DFT results

In-Ga-Zn oxide (amorphous, 4:1:1 metal atomic ratio), Zn atom (bonded to 5 O; 3.69 Å from the defect) at interstitial H (charge -1; as H on metal; nearest metals Zn at 1.8 Å, In at 1.8 Å, In at 2.8 Å, Ga at 2.9 Å and In at 3.0 Å) | LAK on r²SCAN geometries (remark: such values missed their lab check; a learned potential made the glass; usually not the lowest form at this charge) | ⁶⁷Zn quadrupolar coupling constant C_Q 33.8 MHz
alpha-AlF3 [R-3c], W on Al's site | HSE06 (remark: a further charge may be stable) | lowest thermodynamically stable charge state -2 e
gas-phase dissociation Ta(O)Me2⁻ → Ta(O)Me⁻ + CH3 | ωB97M-V//ωB97X-D3(BJ) (remark: not checked against measurements) | dissociation energy at 0 K 3.19 eV
pair of (001) TiN electrodes separated by amorphous HfO2 and amorphous SiO2 (stack enriched in O by 1.7 atoms/nm²), O atom (bonded to 1 Si at 1.65 Å and 2 Hf at 2.12 to 2.35 Å; bonded to the added Si; 4.4 Å into the amorphous HfO2 from the electrode's outer plane) at Si on Hf's site (3.4 Å into the amorphous HfO2 from the electrode's outer plane) in a stack | r²SCAN ΔSCF (remark: atoms' shifts narrowly missed their lab check; one small model of the interface; includes a wider rearrangement of the stack; the oxide's binding energies are probably too high) | O 1s core-level binding energy referenced to EF and calibrated against one experimental peak 531.88 eV
hydroxylated wurtzite ZnO(0001) with 5.6 bridging OH/nm², reaction O-H* + SiH2Cl2 → O-SiH2Cl* + HCl (first ligand exchange), 1.08 nm² simulation cell | rev-vdW-DF2//r²SCAN+rVV10 (remark: not checked against measurements; the polar slab has an unscreened field) | reaction energy at the most stable site found, from separated reactants to separated products -0.64 eV
diamond cubic Si [Fd-3m], Al on Si's site next to interstitial Fe, charge +1, spin 2, about Cs symmetry, nucleus: Si with 4 Si at 2.36 to 2.40 Å and 1 Fe at 2.90 Å, 2.9 Å from the atom with the most spin, mean of 2 alike | HSE06 (remark: the isotropic part lacks core polarization) | isotropic hyperfine interaction with the ²⁹Si nucleus -5.65 MHz | b(²⁹Si) (A∥ = a + 2b) -0.57 MHz
yttrium indium carbide (Y3InC) [No. 221], cell and coordinates from the r²SCAN meta-GGA | LAK (remark: its Fermi surface is small, so slight doping could change this greatly) | ballistic conductance per unit area across the (001) plane 0.0360 ×10¹⁵ S/m² | ballistic conductance per unit area across the (110) plane 0.0326 ×10¹⁵ S/m² | ballistic conductance per unit area across the (111) plane 0.0332 ×10¹⁵ S/m²
clean (100)-oriented tungsten surface, one impact of a neutral 25 eV He atom, normal incidence, impact parameters 1.46 and 1.59 Å to two top-layer W atoms, slab at 0 K, depth measured from the topmost host atom, positive inward | r²SCAN molecular dynamics (remark: one trajectory, not a mean) | potential energy gain after 0.4 fs 0.06 eV | potential energy gain after 2.3 fs 0.22 eV | potential energy gain after 4.1 fs 0.62 eV | potential energy gain after 6.1 fs 1.63 eV | potential energy gain after 8 fs 4.34 eV | potential energy gain after 10.2 fs 7.32 eV
hexagonal GaN, V_N-As_N complex, charge 0, spin 1/2, about Cs symmetry, nucleus: Ga with 4 N at 1.92 to 1.94 Å, 6.19 Å from the atom with the most spin | r²SCAN on HSE06 geometries | CQ(⁶⁹Ga) 3.59 MHz | Voronoi spin population of the atom 0.011 electrons
amorphous Si3N4 with 4.3 NH2 and 4.3 NH per nm², reaction NH2* + aniline → NHPh* + NH3 (surface group's replacement), 1.16 nm² cell | RPBE//r²SCAN+rVV10 (remark: not checked against measurements; one patch of a glass that a learned potential made) | energy change on reactant adsorption (adsorbed minus separated) 0.10 eV | reaction energy from separated reactants to separated products at the most favorable site found 0.23 eV
m-HfO2, Sn_Hf-Si_Hf complex, q = -2 | r2SCAN (remark: such values missed their lab check, which had only other elements) | initial-state Hf 4f core-level binding energy shift relative to the pristine crystal for an atom 3.8 Å from the defect center -0.73 eV | initial-state Hf 4f core-level binding energy shift relative to the pristine crystal for an atom 4.8 Å from the defect center -0.74 eV
an isolated pair of neutral He and Cd atoms, lowest electronic state found, relative to the separate atoms | scalar-relativistic Hartree-Fock (remark: not checked against measurements) | two-body interaction energy at 0.07 Å separation 11192.4 eV | two-body interaction energy at 0.1 Å separation 6494.4 eV | two-body interaction energy at 0.125 Å separation 4480.0 eV | two-body interaction energy at 0.15 Å separation 3254.6 eV | two-body interaction energy at 0.2 Å separation 1927.5 eV | two-body interaction energy at 0.25 Å separation 1254.3 eV
the first intermediate in the aqueous cleavage of the Si-N bond of Si(NH2)2F-NHSiH3 (a cluster model of silicon nitride) by HF with H3O⁺, 3 further explicit waters, etchant at 1 mol/L, its parts already together, associative path; at this point: adduct | B3LYP-D4/C-PCM | Si(central)–N(leaving) bond length 1.703 Å
tantalum molybdenum nitride (TaMoN) [No. 129], cell and coordinates from the r²SCAN meta-GGA | r²SCAN + Boltzmann transport with a constant mean free path (remark: not checked against measurements; the lattice has imaginary phonons at 295 K in one or more functionals) | orbital magnetoresistance with the field perpendicular to the current (three-axis average, field × mean free path = 100 T nm) 1.4 % | orbital magnetoresistance with the field perpendicular to the current (three-axis average, field × mean free path = 1000 T nm) 36 % | longitudinal orbital magnetoresistance Δρ/ρ at Bℓ = 100 T nm, averaged over three axes 0.63 % | longitudinal orbital magnetoresistance Δρ/ρ at Bℓ = 1000 T nm, averaged over three axes 6.6 %
the gas-phase dissociation FeCp(CO)2⁻ → FeCp(CO)⁻ + CO | ωB97M-V//ωB97X-D3(BJ) (remark: not checked against measurements; the double hybrid and the other functionals disagree; spin-contaminated) | dissociation energy at 0 K 1.64 eV
tetragonal O2Zr, Ni_i center | r2SCAN (remark: this charge state isn't settled) | d_min(Ni–O), q = +4 1.85 Å